crystal, symmetry, case, functional, remark, result, observed
B₄N₂AsP, Pm, -, rSCAN, -, average DOS within approximately ±0.4 eV of the Fermi level 0.021 states/eV per atom, -
ZnLiCsSe₂, I-4m2, -, r2SCAN, -, atomic volume 26 Å³ per atom, -
HfSc₂Te₄, Cmmm, -, SG4, -, average DOS within approximately ±0.2 eV of the Fermi level 0.551 states/eV per atom, -
B1 zirconium carbide, -, -, LDA, without LO-TO splitting, highest optical phonon frequency at Γ 456 1/cm, "zone-centre TO phonon = 13 THz (zone-centre optical mode, TO and LO not distinguished)"
sodium diselenide (NaSe), P6₃/mmc, -, PBEsol, -, lowest Γ-point phonon frequency excluding acoustic modes (imaginary reported as negative) 42.20 1/cm, -
D019 Ti3Sn, P63/mmc, -, PBEsol, -, lowest Γ-point phonon frequency excluding acoustic modes (imaginary reported as negative) 79.66 1/cm, -
ordered IrIn₀.₅Ga₀.₅, P4/mmm, -, MACE-MPA-0 (machine-learned potential), -, bulk elastic modulus 209 GPa, -
AlGeTe, R-3m, -, HSE06+D3(BJ), -, calculated VBM–CBM gap 1.2 eV, -
magnesium thiogallate (MgGa₂S₄), Cmcm, -, SevenNet-0 (machine-learned potential), -, bulk elastic modulus 76 GPa, -
VZrO₄, Pc, -, PBEsol, without LO-TO splitting, highest optical phonon frequency at Γ 713 1/cm, -
anticotunnite lithium sulfide, -, under biaxial strain of -1.5% in the (100) plane, PBEsol+D3(BJ), -, calculated VBM–CBM gap 3.8 eV, -
Zn₂Mg₂S₃Te, Amm2, at a pressure of 2 GPa, HSE06, -, atomic volume 23 Å³ per atom, -
Cd₂Mg₂KAs₃, R-3m, -, r2SCAN0, -, calculated minimum direct band gap 1.722 eV, -
NiPdGe, P4/nmm, -, r2SCAN+rVV10, -, average DOS within approximately ±0.2 eV of the Fermi level 0.159 states/eV per atom, -
cesium hexafluorotantalate (CsTaF₆), Fm-3m, -, PET-MAD-S 1.6 (machine-learned potential), -, polycrystalline shear modulus in the Voigt-Reuss-Hill approximation 8.41 GPa; isotropic Young's modulus in the Voigt–Reuss–Hill (VRH) scheme 20.97 GPa; elastic stiffness constant C11 40.12 GPa; elastic stiffness constant C12 0.67 GPa; elastic stiffness constant C44 4.34 GPa; Poisson's ratio (Voigt–Reuss–Hill average) 0.247, -
Zn₄SSeTe₂, Cm, -, r2SCAN+D3(BJ)-ATM, -, atomic volume 24 Å³ per atom, -
ZrSc₂MgO, P4/mmm, -, PBEsol, without LO-TO splitting, highest optical phonon frequency at Γ 469 1/cm, -
Cu2P, Fm-3m, -, r2SCAN, -, electron-phonon resistivity at 300 K 7 uOhm cm, -
InAgAu₄, C2/m, -, HSE06, -, ΔHf -0.1 eV/atom, -
K₄H₂ClBr, P2/m, -, G0W0+BSE, -, binding energy Eb of the lowest-energy direct exciton 1.088 eV; lowest bright exciton energy 5.366 eV; BSE refractive index at 589 nm 1.664, -
AgAuYMg, F-43m, -, r2SCAN, -, ΔHf -0.6 eV/atom, -
Hf2ReS3Te3, P3m1, -, rVV10, -, lowest Γ-point phonon frequency excluding acoustic modes (imaginary reported as negative) 16.18 1/cm, -
HfPtAl, P63/mmc, -, AM05, doubtful: it includes the strain energy of another functional's geometry, ΔHf -0.9 eV/atom, -
ZnIr₃Sc₂, P-3m1, -, PET-OMat-S (machine-learned potential), -, lowest Γ-point phonon frequency excluding acoustic modes (imaginary reported as negative) 98.82 1/cm, -